DFT results

TPSS gives tetragonal BaHN (space group I4mm, No. 107) a V/N of 17.4 Å^3/atom.
DFT-PBEsol gives orthorhombic ordered In0.5Al0.5Se (space group Pnma, No. 62) (remark: without LO-TO splitting) a maximum zone-center phonon frequency (no LO-TO splitting) of 447 cm-1.
DFT-HSE06 predicts that ZnHfBi (space group P4/nmm) has an electronic DOS in a window of about ±0.4 eV centered on the Fermi energy of 0.353 states/eV per atom.
DFT-HSE06 gives monoclinic CdHgZn2TeSe3 (space group Cm, No. 8) a calculated band gap of 1.11 eV.